DFT results

| crystal | space group | case | functional | result |
|---|---|---|---|---|
| La5Ru2Ga | Fmmm | Y substituting for La (Y_La) (site 1 of 3), on 1 of 20 sublattice sites | DFT (r2SCAN) | density of states within about 0.4 eV of the Fermi level 0.854 states/eV per atom |
| Ti3Cu4Al2(11-20) | P-3m1 | 4.2 Å thick film | DFT (r2SCAN) | density of states within about 0.2 eV of the Fermi level 0.610 states/eV per atom; spin polarisation near the Fermi level -2.57 %; largest spin moment on one atom 0.962 μB |
| Nb5Mn4Ru(110) | P4/mmm | 4.3 Å thick film | HISS | density of states within about 0.2 eV of the Fermi level 0.486 states/eV per atom; spin polarisation near the Fermi level -25.76 %; largest spin moment on one atom 3.673 μB |
| Ru2CoAl3 | I4/mmm | Fe substituting for Co (Fe_Co), dopant: Fe, 25% | DFT (r2SCAN) | lattice constant a 4.174 Å; lattice constant c 17.64 Å; mean distance from the doped site to its 8 nearest neighbours 2.637 Å; change in volume per atom 1.159 % |